Relaxed structures from a DFT study of interstitial O near the interface of Al2O3 on Si(001)

They can include metastable forms and reference structures, such as a clean host or a free molecule. Learned potentials proposed many of the starting structures, and made any amorphous part.

A periodic cell (Al54H4O94Si104), relaxed in r2SCAN:
256
Lattice="10.8885 0 0 0 10.8885 0 0.0498 0.3116 31.9149" pbc="T T T"
O 1.435 4.228 0.061
O 4.006 7.119 0.108
Si 0.23 5.289 0.539
Si 5.082 5.946 0.525
Si 5.988 10.434 0.503
Si 8.349 2.593 0.558
Si 7.724 8.774 0.644
Si 10.691 0.475 0.691
Si 2.555 3.182 0.714
Si 3.006 8.262 0.746
Si 6.848 1.346 1.846
Si 1.366 6.954 1.83
Si 6.787 6.986 1.841
Si 9.544 4.177 1.885
Si 9.491 9.71 1.873
Si 1.419 1.562 1.986
Si 4.098 4.353 1.98
Si 4.295 9.687 2.01
Si 2.829 0.162 3.248
Si 5.502 2.85 3.156
Si 8.187 5.604 3.168
Si 0.018 8.323 3.178
Si 8.198 0.143 3.345
Si 10.88 2.872 3.336
Si 2.7 5.659 3.323
Si 5.53 8.278 3.38
Si 4.144 1.549 4.606
Si 6.845 4.225 4.55
Si 9.543 6.969 4.568
Si 1.405 9.678 4.559
Si 9.552 1.508 4.688
Si 1.372 4.256 4.657
Si 4.096 6.965 4.68
Si 6.873 9.652 4.71
Si 0.06 0.133 5.969
Si 5.481 0.168 5.993
Si 2.759 2.882 5.977
Si 8.182 2.898 5.985
Si 0.009 5.625 5.979
Si 5.482 5.568 5.956
Si 2.738 8.343 5.988
Si 8.234 8.293 6.021
Si 1.403 1.504 7.339
Si 4.123 4.234 7.332
Si 9.55 4.252 7.345
Si 6.837 6.928 7.342
Si 1.388 6.974 7.348
Si 4.105 9.691 7.347
Si 9.599 9.675 7.348
Si 6.841 1.527 7.36
Si 2.747 0.146 8.715
Si 8.227 0.152 8.695
Si 0.025 2.868 8.691
Si 5.469 2.889 8.704
Si 2.769 5.598 8.687
Si 8.2 5.595 8.719
Si 0.048 8.332 8.718
Si 5.475 8.312 8.69
Si 4.114 1.515 10.042
Si 1.396 4.235 10.035
Si 6.86 9.671 10.043
Si 9.565 1.51 10.092
Si 6.842 4.232 10.073
Si 4.128 6.945 10.072
Si 9.56 6.986 10.057
Si 1.389 9.68 10.1
Si 5.515 0.18 11.37
Si 2.738 2.852 11.39
Si 8.17 2.859 11.446
Si 0.037 5.617 11.375
Si 5.529 5.614 11.445
Si 2.755 8.296 11.427
Si 8.204 8.323 11.443
Si 0.023 0.143 11.48
Si 4.157 4.178 12.698
Si 9.533 4.293 12.714
Si 4.177 9.688 12.679
Si 1.398 1.522 12.813
Si 6.825 1.483 12.843
Si 1.374 6.935 12.788
Si 6.897 6.967 12.859
Si 9.515 9.682 12.857
Si 2.817 5.52 14.011
Si 10.836 2.942 14.062
Si 5.522 8.422 14.107
Si 2.848 10.992 14.066
Si 5.443 2.861 14.172
Si 8.265 5.571 14.235
Si 10.87 8.276 14.174
Si 8.144 0.146 14.284
Si 4.143 6.973 15.264
Si 1.437 4.192 15.367
Si 1.429 9.675 15.376
Si 9.492 1.658 15.527
Si 6.819 4.194 15.545
Si 4.095 1.47 15.565
Si 9.59 6.94 15.692
Si 6.759 9.679 15.726
Si 0.454 0.607 16.421
Si 2.154 2.285 16.573
Si 2.668 8.139 16.622
Si 5.676 5.902 16.652
Si 0.515 5.806 16.76
Si 7.949 2.726 17.049
Si 7.964 8.094 17.035
Si 5.585 0.427 17.101
O 1.568 7.019 17.17
O 6.842 6.898 17.302
O 6.958 1.381 17.516
H 4.875 5.362 17.768
O 3.6 8.719 17.797
H 0.142 0.322 17.85
O 2.196 2.356 18.237
O 0.433 5.033 18.203
O 8.514 8.748 18.401
O 8.287 3.345 18.479
O 5.188 0.37 18.74
Al 1.063 3.625 19.247
Al 1.615 0.85 19.28
O 1.509 10.025 19.272
Al 7.023 0.882 19.411
Al 3.742 8.265 19.455
O 8.784 0.607 19.6
O 2.507 4.667 19.593
O 5.443 7.616 19.598
O 0.346 2.048 19.683
Al 1.17 6.047 19.747
O 5.435 4.694 19.822
O 7.935 5.612 19.859
Al 8.652 9.632 19.934
Al 6.273 6.156 20.025
O 2.259 7.471 20.001
Al 7.635 3.776 20.149
O 10.702 7.208 20.088
O 6.585 2.291 20.319
Al 0.867 8.78 20.349
O 6.913 10.161 20.322
Al 4.437 0.202 20.427
O 2.893 1.047 20.508
Al 9.833 1.597 20.628
Al 3.918 4.423 20.567
O 0.276 4.681 20.566
Al 9.137 6.625 20.703
O 4.288 9.393 20.709
O 10.182 9.631 20.8
Al 6.033 8.706 20.975
O 8.095 8.105 21.087
O 9.079 3.13 21.164
O 4.142 3.031 21.628
O 6.126 6.616 21.78
O 5.237 0.725 21.93
O 10.615 0.929 22.046
Al 2.807 1.915 22.05
O 3.427 5.494 21.994
Al 5.86 2.494 22.067
O 6.938 4.054 22.051
Al 10.458 4.426 22.144
O 1.393 9.213 22.103
O 9.099 5.686 22.236
O 1.524 3.128 22.363
Al 10.656 10.032 22.514
Al 4.672 6.46 22.746
O 6.231 9.132 22.74
O 7.383 1.663 22.904
Al 8.22 8.439 22.889
Al 6.684 10.926 22.91
Al 8.337 3.116 22.97
Al 2.193 4.647 22.967
O 0.742 5.609 23.039
Al 7.237 5.573 23.095
O 10.011 8.302 23.171
O 2.174 0.904 23.325
O 4.002 7.953 23.261
O 8.363 10.209 23.264
Al 2.451 8.767 23.393
Al 0.429 1.797 23.518
O 10.08 3.167 23.453
Al 10.919 6.987 23.932
O 5.315 2.725 23.968
O 5.502 5.566 23.984
O 7.67 7.147 23.963
O 10.762 10.816 24.246
O 7.952 4.341 24.307
Al 5 9.175 24.273
O 3.007 4.122 24.42
O 5.767 10.821 24.509
O 1.482 7.842 24.557
Al 4.769 4.198 24.703
O 3.232 9.775 24.683
Al 9.151 10.474 24.846
Al 2.18 0.438 25.072
Al 5.104 1.417 25.091
O 1.055 2.045 25.303
O 10.265 6.132 25.324
Al 8.875 5.059 25.582
O 5.727 8.287 25.649
O 3.471 1.572 25.685
Al 7.42 7.682 25.654
O 8.591 9.037 25.72
Al 2.337 3.148 25.846
O 8.589 0.593 26.213
Al 1.987 8.422 26.192
O 1.471 10.22 26.423
O 4.508 4.333 26.48
O 7.747 6.103 26.453
O 5.893 2 26.576
O 1.863 4.896 26.554
O 9.874 4.223 26.802
O 3.466 7.438 26.753
Al 0.285 5.731 26.887
Al 3.409 5.7 27.049
O 0.757 7.508 27.127
Al 7.375 1.359 27.194
Al 5.193 8.112 27.413
Al 8.274 9.747 27.387
O 2.749 2.872 27.723
Al 4.735 2.853 27.682
O 7.273 8.294 27.689
Al 0.431 10.896 27.702
Al 9.678 2.99 27.994
O 10.009 9.718 27.976
O 7.969 2.65 28.182
Al 7.634 6.597 28.179
O 7.082 10.88 28.241
O 10.633 1.541 28.318
O 5.663 6.543 28.251
O 4.695 9.427 28.375
Al 10.685 8.122 28.516
O 9.452 6.907 28.572
O 0.513 5.222 28.661
O 4.431 1.342 28.78
Al 1.914 4.195 28.828
O 3.325 5.278 28.828
O 1.767 10.932 28.948
Al 2.7 1.53 28.958
O 5.604 3.776 28.958
Al 5.467 10.748 29.126
O 7.968 5.225 29.29
Al 5.005 5.404 29.408
Al 7.288 3.64 29.532
Al 9.822 5.409 29.621
O 1.227 8.273 29.596
O 9.904 3.521 29.686
O 1.657 2.714 29.877
Al 10.866 2.103 30.183
O 10.845 8.783 30.352
Al 1.345 9.945 30.402
O 5.69 10.913 30.848
O 0.422 0.506 31.046
O 5.51 5.584 31.028
O 7.524 3.178 31.161
O 10.319 6.013 31.163
H 8.174 8.707 31.168
H 3.411 2.854 31.55
O 2.52 9.644 31.582
O 9.769 2.011 31.901

A periodic cell (Al54H4O94Si104), relaxed in r2SCAN:
256
Lattice="10.8885 0 0 0 10.8885 0 0.0498 0.3116 31.9149" pbc="T T T"
O 9.894 1.714 0.041
O 1.471 4.237 0.047
O 4.081 7.037 0.157
Si 8.436 2.56 0.544
Si 0.245 5.283 0.514
Si 6.032 10.423 0.494
Si 5.157 5.867 0.552
Si 2.58 3.177 0.687
Si 3.101 8.221 0.718
Si 7.765 8.761 0.655
Si 10.697 0.458 0.863
Si 6.903 1.329 1.838
Si 1.39 6.965 1.788
Si 9.586 4.166 1.884
Si 6.84 6.961 1.85
Si 1.499 1.551 2.012
Si 4.125 4.31 1.993
Si 4.341 9.672 2.006
Si 9.461 9.704 1.972
Si 5.544 2.822 3.159
Si 8.232 5.585 3.18
Si 0.053 8.31 3.187
Si 2.886 0.137 3.27
Si 0.021 2.852 3.338
Si 2.716 5.652 3.299
Si 8.178 0.137 3.408
Si 5.561 8.253 3.379
Si 4.191 1.529 4.623
Si 6.874 4.211 4.553
Si 9.58 6.953 4.579
Si 1.435 9.665 4.568
Si 9.576 1.499 4.703
Si 1.4 4.247 4.652
Si 4.114 6.947 4.671
Si 6.869 9.628 4.745
Si 0.085 0.12 5.976
Si 5.495 0.148 6.028
Si 2.789 2.871 5.972
Si 8.206 2.89 5.997
Si 0.037 5.607 5.988
Si 5.502 5.554 5.952
Si 2.763 8.325 5.991
Si 8.26 8.276 6.028
Si 1.426 1.497 7.339
Si 4.146 4.223 7.333
Si 6.856 6.914 7.344
Si 6.865 1.515 7.371
Si 9.57 4.243 7.355
Si 1.412 6.96 7.354
Si 4.114 9.674 7.366
Si 9.62 9.663 7.353
Si 2.758 0.136 8.724
Si 8.249 0.14 8.703
Si 0.045 2.857 8.694
Si 5.488 2.879 8.708
Si 2.79 5.586 8.691
Si 8.215 5.585 8.725
Si 0.067 8.319 8.722
Si 5.493 8.297 8.696
Si 4.128 1.507 10.045
Si 1.411 4.227 10.037
Si 6.875 9.662 10.046
Si 9.582 1.501 10.097
Si 6.856 4.223 10.079
Si 4.144 6.934 10.077
Si 9.573 6.979 10.06
Si 1.4 9.671 10.107
Si 5.528 0.172 11.371
Si 2.749 2.843 11.392
Si 8.184 2.85 11.448
Si 0.05 5.609 11.376
Si 2.768 8.287 11.43
Si 8.216 8.316 11.446
Si 0.034 0.133 11.486
Si 5.542 5.605 11.45
Si 4.163 4.172 12.698
Si 9.544 4.287 12.715
Si 4.187 9.683 12.68
Si 1.407 1.515 12.815
Si 6.834 1.476 12.844
Si 1.383 6.928 12.79
Si 6.907 6.962 12.861
Si 9.522 9.677 12.861
Si 2.823 5.513 14.014
Si 10.844 2.936 14.063
Si 5.53 8.417 14.108
Si 2.854 10.985 14.066
Si 5.447 2.855 14.169
Si 8.274 5.567 14.233
Si 10.876 8.27 14.175
Si 8.15 0.141 14.286
Si 4.145 6.971 15.264
Si 1.441 4.188 15.369
Si 1.43 9.672 15.375
Si 9.495 1.657 15.528
Si 6.821 4.193 15.535
Si 4.095 1.468 15.562
Si 9.593 6.938 15.694
Si 6.762 9.677 15.725
Si 0.454 0.603 16.423
Si 2.155 2.281 16.575
Si 5.679 5.9 16.647
Si 2.666 8.136 16.619
Si 0.514 5.801 16.761
Si 7.944 2.73 17.04
Si 7.965 8.095 17.036
Si 5.583 0.427 17.094
O 1.569 7.013 17.168
O 6.844 6.897 17.296
O 6.956 1.383 17.506
H 4.881 5.354 17.76
O 3.595 8.725 17.79
H 0.138 0.316 17.851
O 2.194 2.356 18.238
O 0.423 5.031 18.204
O 8.512 8.75 18.402
O 8.267 3.36 18.467
O 5.179 0.377 18.727
Al 1.068 3.627 19.249
Al 1.615 0.854 19.288
O 1.509 10.029 19.269
Al 7.016 0.896 19.403
Al 3.733 8.279 19.451
O 8.777 0.623 19.595
O 2.511 4.677 19.574
O 5.437 7.635 19.583
O 0.345 2.052 19.69
Al 1.167 6.053 19.742
O 5.432 4.705 19.813
O 7.92 5.635 19.845
Al 8.643 9.652 19.931
Al 6.258 6.175 20.013
O 2.252 7.479 19.994
Al 7.606 3.794 20.135
O 10.692 7.213 20.08
O 6.568 2.3 20.31
Al 0.858 8.787 20.344
O 6.898 10.178 20.308
Al 4.443 0.208 20.419
O 2.899 1.052 20.505
Al 9.822 1.614 20.627
Al 3.913 4.435 20.56
O 0.296 4.68 20.574
Al 9.113 6.66 20.685
O 4.284 9.402 20.707
O 10.176 9.647 20.792
Al 6.029 8.717 20.973
O 9.055 3.149 21.141
O 8.075 8.131 21.081
O 4.143 3.046 21.616
O 6.1 6.636 21.769
O 5.22 0.738 21.932
O 6.92 4.07 22.037
O 3.409 5.506 21.985
O 10.589 0.945 22.059
Al 2.842 1.901 22.061
Al 5.849 2.507 22.064
Al 10.422 4.476 22.128
O 1.381 9.215 22.094
O 9.076 5.717 22.212
O 1.548 3.11 22.37
Al 10.65 10.042 22.512
Al 4.646 6.479 22.741
O 6.23 9.149 22.741
O 7.364 1.684 22.901
Al 8.2 8.462 22.889
Al 6.671 10.944 22.927
Al 8.325 3.134 22.952
Al 2.178 4.652 22.962
O 0.726 5.619 23.032
Al 7.209 5.589 23.079
O 3.985 7.982 23.249
O 9.992 8.313 23.152
O 2.181 0.881 23.314
O 8.362 10.233 23.264
O 10.072 3.208 23.413
Al 2.427 8.783 23.397
Al 0.452 1.867 23.466
Al 10.912 7.011 23.918
O 5.277 2.732 23.969
O 5.48 5.577 23.973
O 7.648 7.155 23.95
O 7.941 4.364 24.283
Al 4.969 9.187 24.282
O 10.798 10.771 24.256
O 2.993 4.145 24.421
O 5.714 10.835 24.501
O 1.471 7.844 24.553
Al 4.752 4.214 24.711
O 3.181 9.753 24.737
Al 9.169 10.467 24.845
Al 2.076 0.439 25.077
Al 5.027 1.421 25.086
O 1.02 2.092 25.237
O 10.242 6.193 25.316
Al 8.853 5.116 25.545
Al 7.381 7.689 25.639
O 5.694 8.297 25.648
O 3.398 1.57 25.689
O 8.553 9.034 25.699
Al 2.307 3.157 25.838
O 8.539 0.596 26.162
Al 2.005 8.453 26.18
O 7.697 6.109 26.432
O 4.496 4.341 26.492
O 1.854 4.901 26.549
O 1.434 10.226 26.473
O 5.832 1.993 26.564
O 9.865 4.283 26.743
O 3.465 7.434 26.768
Al 0.281 5.741 26.868
Al 7.331 1.358 27.141
Al 3.392 5.698 27.076
O 0.793 7.505 27.131
Al 5.175 8.111 27.427
Al 8.223 9.75 27.361
O 2.735 2.884 27.749
Al 4.721 2.86 27.696
O 7.229 8.293 27.68
Al 0.402 10.867 27.791
Al 9.663 2.998 27.854
O 9.936 9.707 27.939
O 10.711 1.63 28.079
O 7.958 2.661 28.09
Al 7.597 6.592 28.163
O 7.045 10.892 28.209
O 5.641 6.536 28.274
Al 10.648 8.116 28.435
O 4.672 9.424 28.398
O 9.422 6.893 28.516
O 0.501 5.212 28.654
O 4.419 1.35 28.801
Al 1.889 4.178 28.859
O 3.321 5.248 28.86
Al 2.687 1.535 28.962
O 5.632 3.753 28.963
O 1.805 10.927 28.984
Al 5.454 10.754 29.127
O 7.941 5.235 29.293
Al 5.019 5.37 29.426
Al 7.338 3.612 29.506
O 9.826 3.508 29.581
Al 9.799 5.413 29.582
O 0.672 8.451 29.811
O 1.579 2.66 29.896
Al 10.753 2.094 30.045
O 10.388 0.317 30.216
Al 1.535 9.777 30.322
O 5.733 10.913 30.844
O 5.552 5.508 31.047
O 7.625 3.093 31.125
O 10.292 5.959 31.152
H 8.282 8.698 31.202
O 0.502 10.992 31.313
O 2.784 9.529 31.424
H 3.42 2.857 31.508

A periodic cell (Al54H4O94Si104, charge -1, net moment 1 μB), relaxed in r2SCAN:
256
Lattice="10.8885 0 0 0 10.8885 0 0.0498 0.3116 31.9149" pbc="T T T"
O 1.459 4.233 0.042
O 9.705 1.611 0.077
O 3.999 7.027 0.17
Si 5.989 10.373 0.438
Si 8.317 2.539 0.515
Si 0.2 5.252 0.485
Si 5.073 5.846 0.512
Si 7.728 8.718 0.639
Si 2.529 3.136 0.693
Si 2.994 8.203 0.695
Si 10.673 0.385 0.791
Si 6.814 1.3 1.813
Si 9.525 4.13 1.85
Si 1.328 6.923 1.793
Si 6.771 6.93 1.821
Si 9.437 9.655 1.943
Si 1.396 1.545 2.015
Si 4.065 4.292 1.988
Si 4.272 9.653 1.957
Si 5.479 2.796 3.147
Si 8.179 5.559 3.148
Si 2.823 0.127 3.232
Si 10.887 8.271 3.188
Si 10.851 2.855 3.338
Si 2.664 5.63 3.299
Si 5.501 8.242 3.342
Si 8.142 0.117 3.356
Si 6.826 4.184 4.526
Si 1.391 9.643 4.543
Si 4.128 1.504 4.604
Si 9.522 6.919 4.566
Si 9.523 1.477 4.676
Si 1.345 4.233 4.651
Si 4.069 6.934 4.651
Si 6.827 9.613 4.701
Si 5.46 5.534 5.93
Si 0.038 0.099 5.954
Si 5.453 0.128 6.001
Si 2.737 2.849 5.964
Si 8.159 2.867 5.978
Si 10.875 5.59 5.988
Si 2.72 8.31 5.977
Si 8.208 8.258 6.007
Si 1.378 1.471 7.323
Si 6.822 1.494 7.348
Si 4.105 4.203 7.313
Si 9.524 4.216 7.34
Si 1.37 6.946 7.338
Si 6.811 6.893 7.324
Si 9.576 9.641 7.33
Si 4.078 9.655 7.346
Si 2.721 0.115 8.712
Si 8.21 0.122 8.688
Si 10.891 2.833 8.686
Si 5.453 2.861 8.695
Si 2.752 5.568 8.678
Si 8.174 5.565 8.714
Si 0.028 8.303 8.713
Si 5.455 8.277 8.686
Si 4.096 1.487 10.025
Si 1.374 4.206 10.018
Si 9.539 6.955 10.044
Si 6.842 9.642 10.029
Si 9.546 1.477 10.085
Si 6.822 4.202 10.068
Si 4.108 6.914 10.064
Si 1.369 9.649 10.096
Si 5.495 0.152 11.362
Si 2.718 2.824 11.378
Si 8.157 2.833 11.449
Si 0.02 5.588 11.371
Si 5.506 5.586 11.449
Si 2.739 8.265 11.433
Si 8.191 8.299 11.438
Si 10.892 0.112 11.482
Si 4.123 4.153 12.685
Si 9.527 4.264 12.713
Si 4.163 9.663 12.675
Si 1.388 1.491 12.799
Si 6.805 1.455 12.83
Si 1.351 6.905 12.789
Si 6.882 6.945 12.845
Si 9.499 9.654 12.855
Si 2.788 5.487 14.033
Si 10.842 2.913 14.065
Si 5.516 8.407 14.116
Si 2.83 10.962 14.072
Si 5.409 2.837 14.157
Si 8.255 5.555 14.229
Si 10.857 8.25 14.193
Si 8.13 11.008 14.28
Si 4.135 6.948 15.244
Si 1.434 4.139 15.4
Si 1.411 9.658 15.39
Si 9.501 1.618 15.499
Si 6.787 4.182 15.492
Si 4.077 1.445 15.553
Si 9.577 6.911 15.701
Si 6.756 9.667 15.73
Si 0.413 0.552 16.5
Si 2.147 2.222 16.634
Si 2.674 8.117 16.641
Si 5.652 5.876 16.652
Si 0.502 5.768 16.796
Si 7.948 2.731 16.976
Si 5.587 0.437 17.107
O 1.564 6.989 17.14
Si 7.956 8.074 17.073
O 6.816 6.89 17.245
O 6.985 1.379 17.46
H 4.812 5.324 17.723
O 3.636 8.706 17.773
H 0.033 0.201 17.884
O 0.406 5.006 18.226
O 2.309 2.332 18.267
O 8.317 3.465 18.326
O 8.524 8.728 18.422
O 5.188 0.392 18.714
Al 1.189 3.65 19.264
O 1.627 10.127 19.328
Al 7.089 0.869 19.374
O 2.625 4.739 19.391
Al 1.783 0.933 19.504
Al 3.825 8.316 19.469
O 8.849 0.607 19.554
O 5.517 7.689 19.588
O 0.437 2.085 19.686
O 5.566 4.777 19.676
Al 1.275 6.091 19.74
O 7.995 5.751 19.796
O 2.301 7.548 19.913
Al 7.703 3.881 20.02
Al 8.671 9.663 19.969
Al 6.32 6.237 20.113
O 10.763 7.223 20.059
O 6.674 2.342 20.15
O 6.915 10.201 20.281
Al 4.024 4.533 20.436
Al 0.946 8.825 20.351
Al 4.492 0.252 20.47
Al 9.908 1.601 20.6
O 0.533 4.683 20.63
O 3.049 1.21 20.66
Al 9.149 6.787 20.675
O 4.333 9.445 20.735
O 10.245 9.664 20.777
O 9.077 3.107 20.98
O 8.101 8.216 21.121
Al 6.055 8.724 21.069
O 4.409 3.207 21.498
O 3.485 5.67 21.718
Al 6.042 2.597 21.821
O 6.092 6.711 21.832
O 5.289 0.864 21.938
O 7.074 4.143 21.904
O 10.721 0.96 22.043
Al 10.533 4.712 22.121
O 9.128 5.796 22.147
O 1.449 9.16 22.097
Al 3.352 2.043 22.402
O 1.984 3.276 22.547
Al 10.754 10.028 22.527
Al 8.476 3.192 22.832
O 6.293 9.263 22.799
Al 2.301 4.969 22.892
Al 4.62 6.345 22.944
O 7.315 1.857 22.957
O 0.774 5.821 22.969
Al 8.197 8.578 22.975
O 10.26 3.309 23.139
Al 7.332 5.618 23.081
O 9.986 8.346 23.149
Al 6.67 11.072 23.071
Al 0.741 2.074 23.213
O 2.323 0.887 23.284
O 4.058 7.976 23.272
O 8.408 10.387 23.286
Al 2.465 8.716 23.445
O 5.754 5.371 23.92
O 4.546 2.659 23.994
Al 10.885 7.069 24.01
O 7.694 7.194 23.956
O 8.159 4.349 24.201
O 3.341 5.35 24.212
Al 4.95 9.202 24.335
O 0.061 10.565 24.272
O 5.59 10.915 24.538
O 1.447 7.867 24.608
Al 4.657 4.289 24.716
O 3.161 9.731 24.762
O 0.92 2.077 24.949
Al 9.281 10.509 24.865
Al 1.826 0.335 25.006
Al 4.665 1.369 25.206
O 10.258 6.12 25.351
Al 8.895 5.005 25.632
O 8.497 9.107 25.624
Al 7.407 7.674 25.674
O 5.697 8.266 25.656
O 3.086 1.42 25.963
O 8.642 0.697 26.126
Al 1.965 8.449 26.249
Al 1.762 2.758 26.328
O 1.746 4.679 26.441
O 7.697 6.044 26.405
O 5.741 1.984 26.503
O 4.465 4.321 26.474
O 1.336 10.174 26.518
O 3.437 7.343 26.755
O 9.851 4.192 26.889
Al 0.256 5.631 26.944
Al 7.315 1.387 27.044
Al 3.24 5.575 26.952
O 0.839 7.405 27.197
Al 8.239 9.735 27.345
O 0.55 1.969 27.384
Al 5.096 8.002 27.394
O 7.34 8.236 27.632
Al 4.689 2.855 27.712
O 9.94 9.633 27.844
Al 0.284 11.033 27.823
O 7.987 2.652 28.019
Al 9.828 2.686 27.962
O 2.837 2.954 27.963
Al 7.644 6.538 28.143
O 6.994 10.875 28.067
O 5.719 6.532 28.285
O 9.491 6.774 28.445
Al 10.644 8.094 28.428
O 4.68 9.334 28.373
O 0.589 5.165 28.725
O 4.396 1.276 28.802
O 3.312 5.284 28.832
O 5.649 3.73 28.941
O 9.999 1.055 28.962
Al 2.641 1.481 28.985
Al 5.439 10.705 29.037
O 1.713 10.904 29.011
Al 1.936 4.14 29.08
O 7.954 5.211 29.321
Al 7.384 3.571 29.425
Al 5.019 5.353 29.353
Al 9.828 5.305 29.545
O 9.887 3.453 29.659
O 0.442 8.516 29.925
O 1.557 2.587 30.016
Al 10.711 1.954 30.282
Al 1.311 9.872 30.387
O 5.745 10.821 30.785
O 5.452 5.486 31.024
O 7.531 3.086 31.099
O 10.249 5.93 31.141
O 0.434 0.322 31.241
H 8.251 8.648 31.194
O 2.605 9.504 31.445
H 3.422 2.811 31.565
